r2SCAN meta-GGA run on orthorhombic ZrCu6Al6 (space group No. 71) finished: colour CIELAB (L*) = 79, colour CIELAB (a*) = 0.00, colour CIELAB (b*) = 2, colour CIELAB (C*) = 2
r2SCAN meta-GGA run on hexagonal MgRh6Bi4 (space group No. 187) finished: colour CIELAB (L*) = 77, colour CIELAB (a*) = 0.00, colour CIELAB (b*) = 1, colour CIELAB (C*) = 1